Simulation summary

compound & symmetry & case & theory & remark & result \\
\hline
diamond (carbon) & - & substitutional Co, charge -1, spin 1, about C3v symmetry, nucleus: C with 4 C at 1.51 to 1.55 Å, 2.6 Å from the atom with the most spin, mean of 3 alike & r2SCAN on HSE06 geometries & in a test radical the isotropic part was over 25% off the all-electron value & isotropic HFCC for ¹³C 5.81 MHz; dipolar ¹³C hyperfine coupling constant T (A∥ = a$_{iso}$ + 2T) 0.94 MHz \\
4H-silicon carbide & P6$_3$mc & defect pair of substitutional Al on the Si site and substitutional Be on the Si site, 4H polytype, charge -1, spin 1, on the hexagonal site of Si and the hexagonal site of Si, about C1 symmetry, nucleus: C with 2 Si at 1.84 to 1.85 Å, 1 Be at 1.85 Å and 1 Al at 2.00 Å, 3.2 Å from the atom with the most spin & PBEsol on HSE06 geometries & the ground state is unsure & isotropic HFCC for ¹³C 15.7 MHz; dipolar ¹³C hyperfine coupling constant T (A∥ = a$_{iso}$ + 2T) 12.5 MHz; Voronoi spin population of the atom 0.339 electrons \\